Q: What does HISS + transition-state theory with r²SCAN prefactors give for H interstitial in amorphous In-Ga-O (In:Ga = 1:2) (structure 6, 180 atoms per cell) (remark: a learned potential made the glass; the activation energy is too high, to judge by measurements)?
A: The log10 of the defect's diffusivity in cm²/s (charge +1, at 100 °C) is -18.2, the log10 of the defect's diffusivity in cm²/s (charge +1, at 200 °C) is -14.7, the log10 of the defect's diffusivity in cm²/s (charge +1, at 300 °C) is -12.4 and the log10 of the defect's diffusivity in cm²/s (charge +1, at 400 °C) is -10.7.

Task: estimate the transition-state theory on rev-vdW-DF2//r²SCAN+rVV10 result for the reaction MoO2Cl2 → MoO2Cl* + Cl* at a full inhibitor layer of bis(dimethylamino)dimethylsilane (bound by SiMe2(NMe2)2 → SiC6H17N2* + ½ H2; 2.0 per nm²), less one molecule per cell, on bare Mo(110) (1.54 nm² cell, gas at 10 Pa) (remark: not checked against measurements; an upper limit; with estimated vibrations).
Answer: log10 of the net rate per site in s⁻¹, ignoring competing reactions (250 °C) 4.2, log10 of the net rate per site in s⁻¹, ignoring competing reactions (400 °C) 4.2 and log10 of the net rate per site in s⁻¹, ignoring competing reactions (550 °C) 4.1

Q: What does r²SCAN give for a complex of F replacing O and the H interstitial in α-Al₂O₃ in R3̄c, No. 167 (charge 0, C1 symmetry, atom: the defect's F, with 3 Al and 1 H as neighbours)?
A: The on-site force constant (stiffest axis, with all other atoms held) is 17.8 eV/Å², the on-site force constant (middle axis, with all other atoms held) is 13.6 eV/Å² and the on-site force constant (softest axis, with all other atoms held) is 7.63 eV/Å².

Task: estimate the rev-vdW-DF2 result for Ru(chd) adsorbed on Ru(10-15) (chd: 1,3-cyclohexadiene).
Answer: shortest bond from adsorbate Ru to surface Ru 2.51 Å, shortest bond from adsorbate C to surface Ru 2.14 Å, longest C-C bond length within the adsorbate 1.54 Å, longest Ru-C bond length within the adsorbate 2.44 Å, Ru-H bond length within the adsorbate 1.96 Å and C-H bond length within the adsorbate 1.17 Å

Task: estimate the optB88-vdW//rev-vdW-DF2 result for Ir(cyclo[CCH2CH2CHCHCH2CH2CH])Cp adsorbed on Ir(211) (remark: the same calculation in rev-vdW-DF2 missed its lab check).
Answer: formation energy (against Ir(s), CH4(g) and H2(g)) 9.85 eV

Task: estimate the HSE06 ΔSCF on r²SCAN+rVV10 geometries result for a Br atom (bonded to Al; accepting an H bond from O; one of 2 alike) of intact adsorbed AlBr3 on α-cristobalite SiO₂(101) slab with single (Q3) silanols at a coverage of 4.9 nm⁻² (coverage = 0.61/nm2) (remark: its lab check passed, but had no case like this).
Answer: core-level Br 3d5/2 binding energy (from the vacuum level of the adsorbate-free surface, calibrated to one measured line) 75.19 eV

Task: estimate the B2GP-PLYP-D3(BJ)//ωB97X-D3(BJ) result for the reaction AlCl(OH)(g) + e⁻ → Al(OH)⁺(g) + Cl(g) + 2e⁻ (remark: not checked against measurements).
Answer: thermochemical threshold energy at 0 K 11.85 eV

Q: What does B2GP-PLYP-D3(BJ)//ωB97X-D3(BJ) give for the gas-phase ion-pair formation e⁻ + BF3(thf) → BF3⁻ + THF⁺ + e⁻ (thf: tetrahydrofuran) (remark: not checked against measurements)?
A: The thermochemical threshold energy at 0 K is 10.63 eV.

Task: estimate the RPBE ΔSCF on r²SCAN+rVV10 geometries result for an O atom (bonded to H and C, and to Ti of the surface) of intact adsorbed HCOOH on clean (001) face of TiSi₂ in the C54 structure (coverage = 0.64/nm2) (remark: not checked against measurements; the thin slab distorts; the surface is metastable, as it has a lower form).
Answer: core-level O 1s binding-energy shift (relative to O bonded to H and C in gaseous HCOOH, after adding the adsorbate-free surface's work function) -3.13 eV

Q: What does HISS give for the C interstitial in β-Ga₂O₃ in C2/m, No. 12 (μ_tot(q = 0) = 0 μB, μ_tot(q = -1) = 1 μB, q = 0 in a metastable atomic configuration) (remark: a lower electronic state was found; one vibration describes it poorly; such barriers missed their lab check, and real ones can be far lower)?
A: The classical capture barrier from the configuration-coordinate curves (electron capture at charge 0) is 1.89 eV.

Task: estimate the r²SCAN+rVV10 with HSE06 band edges result for Pb replacing W in 2H-WSe₂ (remark: spin-orbit coupling matters here, and is left out; a charge may not be stable).
Answer: transition level above valence band (+1/0) 0.08 eV and transition level below conduction band (+1/0) 1.42 eV

Q: What does r²SCAN give for a Zn atom (bonded to 4 O; 3.42 Å from the defect) at interstitial H (charge +1; as a hydroxyl; nearest metals Zn at 2.3 Å, Ga at 2.5 Å, Zn at 2.6 Å, Ga at 2.7 Å and Zn at 3.4 Å) in amorphous InGaZnO4 (remark: not checked against measurements; a learned potential made the glass; without the cell's charged background, about 0.2 eV higher per unit of positive charge; with the core hole its sign may differ)?
A: The initial-state Zn 1s binding-energy shift (relative to its element's mean in the defect-free film) is 0.00 eV and the initial-state Zn 1s binding-energy shift (relative to the same atom without the defect) is 0.05 eV.

Task: estimate the r²SCAN+rVV10 on rev-vdW-DF2 geometries result for an ordered monolayer of the thiol C12H10S (R-SH → RS* + ½ H2, R = biphenyl-4-yl) on clean gold (111) surface (remark: not checked against measurements; without the metal adatoms that real thiolates bind; without the herringbone reconstruction; a small difference, which magnifies errors).
Answer: reaction energy per added molecule (on going from 3.43 to 3.92 per nm², negative if favourable) -0.3 eV and reaction energy per added molecule (on going from 3.92 to 4.58 per nm², negative if favourable) -0.4 eV

Task: estimate the HSE result for threefold-coordinated Si atom bonded to two Si and one O, close to the HfO₂/Si(001) interface (0.6 Å into the Si from interface 2, the lower (001) face of Si against HfO2, total charge 0, reaction: Si-H → H in one of that atom's back bonds) (remark: one path at one site in one model; this method missed its lab check).
Answer: forward barrier 2.09 eV, reverse barrier 0.11 eV and reaction energy (final less initial state) 1.98 eV

Q: What does GGA-PBEsol give for Ge in Fd3̄m, No. 227 ((111)[112̄] shear superimposed on a constant hydrostatic tensile stress of 2 GPa, other stress components relaxed, stress and strain relative to the hydrostatic state)?
A: The true shear stress (at 21% shear strain) is 4.74 GPa, the true shear stress (at 24.5% shear strain) is 4.89 GPa, the true shear stress (at 28% shear strain) is 4.90 GPa, the true shear stress (at 31.5% shear strain) is 4.85 GPa and the true shear stress (at 35% shear strain) is 4.68 GPa.

Q: What does ωB97X-D3(BJ) give for the gas-phase addition MoO2Br2 + HCHO → Mo(HCOO)(OH)Br2?
A: The Hirshfeld charge on the Mo in the product is 0.68 e and the Hirshfeld charge on the C in the product is 0.20 e.

Task: estimate the r²SCAN result for a Zn atom (bonded to 3 O; to 4 O without the defect; 1.83 Å from the defect) at an O vacancy (charge 0; the missing O was bonded to 1 In, 1 Ga and 2 Zn; nearest metals Ga at 1.7 Å, Zn at 1.8 Å, Zn at 1.9 Å, In at 2.6 Å and Ga at 3.3 Å) in amorphous multicomponent oxide with In, Ga and Zn cations in a mole ratio of 3:1:2 (remark: not checked against measurements; a learned potential made the glass; with the core hole its sign may differ).
Answer: initial-state Zn 1s binding-energy shift (relative to its element's mean in the defect-free film) 1.09 eV and initial-state Zn 1s binding-energy shift (relative to the same atom without the defect) 0.93 eV

Task: estimate the DFT-LDA result for rock salt Ga0.75Sc0.25N with In on 8.33% of the cation sites (stress-free, one quasi-random Ga32Sc12In4N48 cell) (remark: not checked against measurements).
Answer: lattice constant a 4.293 Å

Task: estimate the r²SCAN result for interstitial Cu at the I2 stacking fault on (0001) in GaN in P63mc (charge +1) (remark: not checked against measurements).
Answer: segregation energy (on the lowest site in the fault, negative if bound, from the side of the polar fault on which the guest's energy is lower) -0.080 eV

Task: estimate the r²SCAN+rVV10 result for initially bare α-MoO3(010), after replacing 0.8 O per nm² by 2 F each (1.29 nm² cell) (remark: the slab may be too thin).
Answer: mean Bader charge (added F bonded to 2 Mo, with at least one of those over 0.6 Å above it) -0.72 e and mean F-Mo bond length (added F bonded to 2 Mo, with at least one of those over 0.6 Å above it) 2.146 Å

Q: What does r²SCAN-D4//ωB97X-D3(BJ) give for the gas-phase dissociative electron attachment e⁻ + MoF2(OH) → MoF2⁻ + OH (remark: not checked against measurements; a ground state's spin is unsure)?
A: The thermochemical threshold energy at 0 K is 3.06 eV.

Task: estimate the PBEsol on rescaled r²SCAN geometries result for a free-standing (100) slab, 1.04 nm thick, of RuAl in Pm3̄m, No. 221 (7 atomic layers thick, Al-terminated top and bottom, top side covered with 5.6 ordered N adatoms per nm²) (remark: this method missed its lab check on elements' work functions).
Answer: work function (mean of the top and bottom faces) 3.61 eV

Task: estimate the ωB97X-D3(BJ) result for the gas-phase reaction MoCl₅ + N₂H₄ → Mo(NH₂NH)Cl₄ + HCl.
Answer: reaction entropy at 298 K and 1 bar -24.3 J/(mol K) and zero-point contribution to the reaction enthalpy -9.1 kJ/mol

Q: What does ωB97M-V//ωB97X-D3(BJ) give for gaseous Rh(Me-amd)(cod) (name: (1,5-cyclooctadiene)(N,N'-dimethylacetamidinato)rhodium)?
A: The Rh 4d share of the orbital emptied by vertical ionization is 81 %, the Rh 5s share of the orbital emptied by vertical ionization is 7 %, the N 2p share of the orbital emptied by vertical ionization is 6 % and the root-mean-square radius of the orbital emptied by vertical ionization is 1.3 Å.

Q: What does r²SCAN on HSE06 geometries give for a complex of F replacing C and a vacant Si site in 4H-SiC (4H polytype, charge +1, spin 1, on the hexagonal site of Si and the quasi-cubic site of C, about Cs symmetry, nucleus: Si with 4 C at 1.83 to 1.91 Å, 1.83 Å from the atom with the most spin, mean of 2 alike, the higher in isotropic coupling's size of 2 such) (remark: the isotropic part lacks core polarization)?
A: The isotropic ²⁹Si hyperfine coupling a is 12.6 MHz and the axial ²⁹Si hyperfine coupling b (A∥ = a + 2b) is 0.10 MHz.

Task: estimate the DD-PBE0 result for substitutional hydrogen on an oxygen site, H_O, in amorphous indium gallium zinc oxide (In:Ga:Zn = 1:3:6) (mean over sites, Fermi level at the conduction band minimum, against ½O₂ and ½H₂) (remark: a learned potential made the glass; not checked against measurements; some of its traps are shallow in r2SCAN, and may ionise in a larger cell).
Answer: formation energy (charge -1) 3.98 eV

Task: estimate the r²SCAN result for an atom of titanium in place of silicon at the coincidence boundary between the Si-terminated (111) face of CoSi₂ and (0001)-oriented β-Si₃N₄ (A = 0.49 nm² per solute, coincidence lattice of 4:1 surface meshes, azimuthal rotation 0°, Si₃N₄ strained by -1.2% and -1.2%) (remark: not checked against measurements; an idealized interface, with no sites tried inside the Si3N4; the fracture surfaces are metastable; includes a transfer of charge that parted faces wouldn't have).
Answer: free-surface segregation energy from a substitutional site in bulk CoSi2 (negative if bound) (solute on the Si3N4 fracture surface) 0.06 eV

Task: estimate the a collision-limit estimate on CCSD(T)//PBE0-D3(BJ) result for the gas-phase reaction W(CO)5(py) → W(CO)5 + pyridine (py: pyridine) (remark: not checked against measurements).
Answer: log10 of an upper bound on the high-pressure rate constant in s⁻¹ (200 °C) 0.8, log10 of an upper bound on the high-pressure rate constant in s⁻¹ (300 °C) 4.0 and log10 of an upper bound on the high-pressure rate constant in s⁻¹ (400 °C) 6.2

Q: What does r²SCAN give for an O atom (bonded to 3 In and 1 Zn; 3.47 Å from the defect) at interstitial H (charge -1; as a hydroxyl; nearest metals In at 2.7 Å, In at 2.8 Å, In at 2.9 Å, In at 3.0 Å and Zn at 3.1 Å) in amorphous multicomponent oxide with In, Ga and Zn cations in a mole ratio of 3:1:1 (remark: not checked against measurements; a learned potential made the glass; metals trap two of the electrons, and in HSE06 such forms are almost never as stable as charge +1; includes a lasting rearrangement of the glass; without the cell's charged background, about 0.2 eV higher per unit of positive charge; with the core hole its sign may differ)?
A: The initial-state O 1s binding-energy shift (relative to its element's mean in the defect-free film) is -0.01 eV and the initial-state O 1s binding-energy shift (relative to the same atom without the defect) is -0.38 eV.

Task: estimate the r²SCAN result for Cl on S's site next to a vacancy of S in zinc-blende ZnS in F-43m (in the lowest form on its migration path) (remark: a rival form or path lies close; not checked against measurements).
Answer: relaxation volume (charge +1, Fermi level at the valence band top) -8.1 Å³ and relaxation volume (charge +1, Fermi level at the conduction band bottom) 1.3 Å³

Task: estimate the RPBE ΔSCF on r²SCAN+rVV10 geometries result for an F atom (bonded to Ta of the surface; one of 2 alike) of reacted XeF2 (split into Xe (on Ta) and 2 × F (on Ta)) on distorted cubic TaN(100) without adsorbates (coverage = 0.65/nm2) (remark: its lab check passed, but had no case like this; the thin slab distorts; the surface is metastable, as it has a lower form; the slab is probably too thin, so it may be 0.4 eV off; other products may be lower).
Answer: core-level F 1s binding energy (from the Fermi level, calibrated to one measured line) 684.28 eV

Q: What does rev-vdW-DF2 give for SiHI adsorbed on Si-terminated ZrSi2(021) (axes c < a < b) (remark: this method missed its lab check)?
A: The formation energy (against SiH4(g), HI(g) and H2(g)) is -1.72 eV.